According to PBEsol, a neutral Hf antisite on the Zr site (HfZr) in rhombohedral Zr₂Hf₂C₃N (#166) (supercell size: 32 atoms) has a mean outward NN displacement Δr around the defect of -0.016 angstrom and a maximum host-atom displacement of 0.021 angstrom. At the PBE+D3(BJ) level, a neutral Se antisite on the Au site (SeAu) (2-fold site) in beta-gold monoselenide (supercell size: 36 atoms) shows a mean outward NN displacement Δr around the defect of 0.146 angstrom and a maximum host-atom displacement of 0.156 angstrom. At the PBE level, a neutral Si vacancy in V5Si3 (P63/mcm) (32-atom cell) shows a mean outward NN displacement Δr around the defect of -0.050 angstrom and a maximum host-atom displacement of 0.303 angstrom. According to PBEsol, a neutral Pd antisite on the Fe site (PdFe) in hexagonal iron palladium (FePd) (#194) (supercell size: 36 atoms) has a mean outward NN displacement Δr around the defect of 0.047 angstrom and a maximum host-atom displacement of 0.056 angstrom. According to PBE, a neutral Pt antisite on the Si site (PtSi) in orthorhombic PtHfSi (#62) (supercell size: 24 atoms) has a mean outward NN displacement Δr around the defect of 0.046 angstrom and a maximum host-atom displacement of 0.193 angstrom. At the rVV10 level, a neutral vacancy on the Te sublattice (VTe) (next to 3 Ge and 3 Sb) in trigonal Ge₂SbAlTe₅ (#156) (supercell size: 36 atoms) shows a mean outward NN displacement Δr around the defect of -0.039 angstrom and a maximum host-atom displacement of 0.302 angstrom. At the PBE level, a neutral vacancy on the Ge sublattice (VGe) in orthorhombic MoW₂Ge₂Si₄ (#44) (supercell size: 27 atoms) shows a mean outward NN displacement Δr around the defect of -0.025 angstrom and a maximum host-atom displacement of 0.168 angstrom. According to PBEsol, a neutral vacancy on the Si sublattice (VSi) (site 1 of 4) in orthorhombic Si₃C₂Ge (#25) (supercell size: 24 atoms) has a mean outward NN displacement Δr around the defect of 0.019 angstrom and a maximum host-atom displacement of 1.887 angstrom. According to PBEsol, a neutral vacancy on the P sublattice (VP) (site 2 of 6) in monoclinic NbTaP₂ (#8) (supercell size: 36 atoms) has a mean outward NN displacement Δr around the defect of 0.005 angstrom and a maximum host-atom displacement of 0.042 angstrom. According to PBE, a neutral vacancy on the As sublattice (VAs) in monoclinic Al₃As₂Sb (#8) (supercell size: 30 atoms) has a mean outward NN displacement Δr around the defect of -0.313 angstrom and a maximum host-atom displacement of 0.579 angstrom. According to PBEsol, a neutral Ge vacancy (site 2 of 3) in Ge3Si (P-1) (32-atom cell) has a mean outward NN displacement Δr around the defect of -0.379 angstrom and a maximum host-atom displacement of 0.446 angstrom. According to PBEsol, a neutral vacancy on the O sublattice (VO) (site 1 of 4) in trigonal Zn₃MgO₄ (#156) (supercell size: 32 atoms) has a mean outward NN displacement Δr around the defect of -0.179 angstrom and a maximum host-atom displacement of 0.283 angstrom.